DFT results

| crystal | symmetry | case | theory | remark | log10 of the solubility in B atoms per host atom (400 °C) | log10 of the solubility in B atoms per host atom (800 °C) |
|---|---|---|---|---|---|---|
| Ta | P4₂/mnm, No. 136 | B bound to a monovacancy, minimum-energy Ta site, vacancies in thermal equilibrium, B₂H₆ and H₂ each at 1 bar, with no compound allowed to form | r2SCAN | not checked against measurements; beyond the dilute limit, so only a formal value | -0.7 | 1.9 |
| niobium silicide (NbSi₂) | P6₂22, No. 180 | Bᵢ, B₂H₆/H₂ atmosphere at 1 bar per gas, in the absence of compound formation | r2SCAN | not checked against measurements; beyond the dilute limit, so only a formal value | -1.8 | 0.7 |